When the band of the antisymmetric C-H stretch of CH3 bonded to Si (6 modes per cell) at the reacting site before the step O-SiMe3* + InMe3 → O-InMe2* + SiMe4 (earlier: SiMe3(NMe2) binds at O-H and loses NMe2 as HNMe2) on (101)-oriented alpha-cristobalite SiO2 with 4.9 Q3 Si-OH surface sites per nm² (1.6 nm² cell) is calculated with r2SCAN+rVV10 (remark: such values missed their lab check in r2SCAN+rVV10), the min. harmonic freq. in the band is 3089 1/cm, the position of the band's highest-lying mode in the harmonic approximation is 3098 1/cm, the harmonic wavenumber ν̃ probed by a surface-normal electric field is 3097 1/cm and the ν̃_harm for in-plane polarised light is 3091 1/cm.